Calculated properties

When tetragonal zirconium germanate in P-4m2 is calculated with PBE (remark: doubtful: it includes the strain energy of another functional's geometry), the ΔEf is -2.22 eV atom⁻¹.
When La2GeSiO7 in Cm is calculated with PBEsol, the ΔEf is -2.91 eV atom⁻¹.
When PbAl2Te4 in I422 is calculated with rev-vdW-DF2, the ΔEf is -0.50 eV atom⁻¹.
When CdZn4SeTe4 in R-3m is calculated with r²SCAN+D3(BJ) (remark: doubtful: it includes the strain energy of another functional's geometry), the ΔEf is -0.30 eV atom⁻¹.
We ran PBE on tetragonal LaNi9Ge4 in I4/mcm and found that its ΔEf is -0.41 eV atom⁻¹.
When orthorhombic GaAl3Sb4 in Pmm2 is calculated with rSCAN (remark: doubtful: it includes the strain energy of another functional's geometry), the ΔEf is 0.08 eV atom⁻¹.
We ran LDA on tetragonal LaNi2SnPb in I4mm (remark: doubtful: it includes the strain energy of another functional's geometry) and found that its ΔEf is -0.37 eV atom⁻¹.
We ran PBE+D3 on tetragonal MgCu2 in I4/mmm (remark: doubtful: it includes the strain energy of another functional's geometry) and found that its ΔEf is -0.04 eV atom⁻¹. In experiments on MgCu2 (cubic, Fd-3m), the formation enthalpy is -35.1 kJ/mol (298 K).
We ran PET-OMat-S (machine-learned potential) on trigonal Fe2Ni in P-3m1 and found that its ΔEf is 0.04 eV atom⁻¹.
When orthorhombic NbWO4 in Cmmm is calculated with r2SCAN (remark: doubtful: it includes the strain energy of another functional's geometry), the ΔEf is -2.38 eV atom⁻¹.
When monoclinic Nb3CrN4 in C2/m is calculated with r2SCAN (remark: not the ground state; doubtful: it includes the strain energy of another functional's geometry), the ΔEf is -1.01 eV atom⁻¹.
When orthorhombic Pd2GeSi in Pmn21 is calculated with PBEsol, the ΔEf is -0.56 eV atom⁻¹.